Computed values

formula	system	functional	remark	energy difference ΔE relative to the rutile structure [meV per formula unit]
Y/W co-substituted anatase TiO2 with 2 Y and 1 W on the Ti sublattice per 16 f.u.	stress-free, lowest-energy arrangement identified	LDA	the same calculation in r2SCAN+rVV10 missed its lab check; the rutile cell can't hold a distortion that may lower it; these methods wrongly put other TiO2 phases below rutile	-10.2
La/V co-substituted anatase TiO2 with 1 La and 1 V on the Ti sublattice per 16 f.u.	stress-free, lowest-energy arrangement identified	HSE06 on r2SCAN+rVV10 geometries	the same calculation in r2SCAN+rVV10 missed its lab check; the rutile cell is partly reconstructed; the rutile cell can't hold a distortion that may lower it; these methods wrongly put other TiO2 phases below rutile	-95.1
O-site-substituted TiO2 of α-PbO2 type containing 1 S per 16-formula-unit cell	fully relaxed	PBEsol	the same calculation in r2SCAN+rVV10 missed its lab check; the rutile cell can't hold a distortion that may lower it; these methods wrongly put other TiO2 phases below rutile; the α-PbO2-type cell's phonons weren't tested	-9.7
Y-doped anatase TiO2 with 1 Y on the Ti sublattice and 1 Li at interstitial sites per 16 f.u.	stress-free, lowest-energy arrangement identified	r2SCAN+rVV10	this method missed its lab check; the rutile cell can't hold a distortion that may lower it; these methods wrongly put other TiO2 phases below rutile	-15.0
α-PbO2-type TiO2 with 1 In and 1 P both substituting for Ti per 16 formula units	stress-free, lowest-energy arrangement identified	PBEsol	the same calculation in r2SCAN+rVV10 missed its lab check; these methods wrongly put other TiO2 phases below rutile; the α-PbO2-type cell's phonons weren't tested	-21.1
B/Ta co-substituted anatase TiO2 with 1 B and 1 Ta on the Ti sublattice per 16 f.u.	stress-free, lowest-energy arrangement identified	r2SCAN+rVV10	this method missed its lab check; the rutile cell can't hold a distortion that may lower it; these methods wrongly put other TiO2 phases below rutile	16.2
anatase TiO2 with 4 P for Ti and 1 Ti vacancy in 12 formula units	lowest arrangement found, stress-free	LDA	the same calculation in r2SCAN+rVV10 missed its lab check; the rutile cell is partly reconstructed; the anatase cell is partly reconstructed; these methods wrongly put other TiO2 phases below rutile	89.6
α-PbO2-type TiO2 with 2 Sc for Ti and 1 Mo for Ti in 16 formula units	lowest arrangement found, stress-free	LDA	the same calculation in r2SCAN+rVV10 missed its lab check; the rutile cell can't hold a distortion that may lower it; these methods wrongly put other TiO2 phases below rutile; the α-PbO2-type cell's phonons weren't tested	-36.1